DFT results

Task: estimate the r2SCAN result for Ni4AlGe3 (Cm).
Answer: magnetic moment 0.0 μB/atom

Task: estimate the r2SCAN result for Ga3PdSr2 (P6/mmm).
Answer: magnetic moment 0.0 μB/atom

Q: What does r2SCAN give for Au3LaSi2 (P6/mmm) (remark: the magnetic order is undecided)?
A: The magnetic moment is 0.0 μB/atom.

Task: estimate the r2SCAN result for Co2Ni15Sc2 (R-3m).
Answer: volume 12 Å³/atom

Task: estimate the r²SCAN+rVV10 result for Ba2MnSe3 (Pnma).
Answer: magnetic moment 0.0 μB/atom

Task: estimate the r2SCAN result for Hg3MgS4 (P-43m).
Answer: volume 25 Å³/atom

Q: What does r2SCAN give for Al4C5Ta2 (R-3m)?
A: The formation energy is -0.3 eV/atom.

Task: estimate the r2SCAN result for AgCa2Sr (Cmcm) (remark: the magnetic order is undecided).
Answer: largest atomic moment 0.02 μB, magnetisation 0.02 T and size of the spin polarisation at Fermi level 5 %

Task: estimate the Boltzmann equation in PET-OMat, on a structure that the potential relaxed and DFT didn't result for SrNi4O8 (R-3m) (temperature: 300, grain: 50).
Answer: mean width of the phonons, as a share of their frequency, at 300 K by the Boltzmann equation in a learned potential 1.74 %, share of the lattice thermal conductivity that is tunnelling between modes at 300 K by the Boltzmann equation in a learned potential 7.84 %, share of the heat-carrying phonons' scattering that is by four-phonon collisions at 300 K by the Boltzmann equation in a learned potential 1.7 % and free path beyond which half of the heat is carried at 300 K by the Boltzmann equation in a learned potential 11.9 nm

Q: What does r2SCAN give for the (10-11) surface of Fe7C3 (P63mc)?
A: The surface energy is 2.1 J/m2.

Task: estimate the r2SCAN result for Sc5AsS4 (Immm).
Answer: volume 18 Å³/atom

Q: What does Boltzmann equation in r²SCAN+rVV10, with Zn's mass set to 107.9 give for AlInS4Zn (I-4) (temperature: 300, mass of: Zn, mass: 107.9)?
A: The share of the lattice thermal conductivity that is tunnelling between modes at 300 K by the Boltzmann equation in r2SCAN, with one element's mass changed is 0.66 %, the share of the heat-carrying phonons' scattering that is by four-phonon collisions at 300 K by the Boltzmann equation in r2SCAN, with one element's mass changed is 9.4 %, the free path beyond which half of the heat is carried at 300 K by the Boltzmann equation in r2SCAN, with one element's mass changed is 155.8 nm, the lattice thermal conductivity along a at 300 K by the Boltzmann equation in r2SCAN, with one element's mass changed is 9.33 W/(m K), the lattice thermal conductivity along b at 300 K by the Boltzmann equation in r2SCAN, with one element's mass changed is 9.33 W/(m K) and the lattice thermal conductivity along c at 300 K by the Boltzmann equation in r2SCAN, with one element's mass changed is 10.70 W/(m K).

Task: estimate the Boltzmann equation in the hybrid HSE06 result for Cd3MgS4 (P-43m).
Answer: share of the lattice thermal conductivity that is tunnelling between modes at 300 K by the Boltzmann equation in HSE06 1.60 %, ratio of the best direction's lattice thermal conductivity to the worst's at 300 K by the Boltzmann equation in HSE06 1.00, lattice thermal conductivity in its worst direction at 300 K by the Boltzmann equation in HSE06 10.13 W/(m K), mean width of the phonons, as a share of their frequency, at 300 K by the Boltzmann equation in HSE06 1.65 % and mean lattice thermal conductivity in HSE06 at 300 K 10.1 W/(m K)

Q: What does r²SCAN, for its lowest face give for ilmenite sodium metaantimonate (R-3)?
A: The surface energy is 0.35 J/m² and the ionisation energy of the face is 5.64 eV.

Q: What does r²SCAN+rVV10 give for MgTeO4 (P21/c)?
A: The shear modulus is 98 GPa and the Young's modulus is 242 GPa.

Task: estimate the Boltzmann equation in the hybrid HSE06 result for CaY2BeO5 (Pna21).
Answer: share of the lattice thermal conductivity that is tunnelling between modes at 300 K by the Boltzmann equation in HSE06 33.45 %, ratio of the best direction's lattice thermal conductivity to the worst's at 300 K by the Boltzmann equation in HSE06 1.13, lattice thermal conductivity in its worst direction at 300 K by the Boltzmann equation in HSE06 2.04 W/(m K), mean width of the phonons, as a share of their frequency, at 300 K by the Boltzmann equation in HSE06 3.60 % and mean lattice thermal conductivity in HSE06 at 300 K 2.18 W/(m K)